amorphous InGaZnO4 (cooled at 270 K/ps), O atom (bonded to 1 Ga and 2 Zn; to 1 In, 1 Ga and 1 Zn without the defect; 1.55 Å from the defect) at interstitial H (charge -1; as a hydroxyl; nearest metals Ga at 2.5 Å, Zn at 2.6 Å, Zn at 2.7 Å, In at 2.7 Å and Zn at 2.8 Å) by HSE06 on r2SCAN geometries (remark: such values missed their lab check; a learned potential made the glass; it may ionize in a larger cell; metals trap two of the electrons, and in HSE06 such forms are almost never as stable as charge +1; includes a lasting rearrangement of the glass) → quadrupole coupling C_Q of ¹⁷O -4.51 MHz